one Sn atom on free-standing monolayer 1H-MoS2 with one Mo vacancy, at its deepest site by r²SCAN+rVV10 (remark: the spin state depends on the k-mesh) -> Sn magnetic moment (Hirshfeld) 0.07 Bohr magnetons, M_tot 2 Bohr magnetons
Sn single atom + V_S(top) + V_S(bottom), nearest pair, in free-standing 1T-ZrS2 monolayer, at the first-order saddle point of the penetration path by r²SCAN+rVV10 (remark: the spin state depends on the k-mesh) -> Sn magnetic moment (Hirshfeld) 0.00 Bohr magnetons, M_tot 2 Bohr magnetons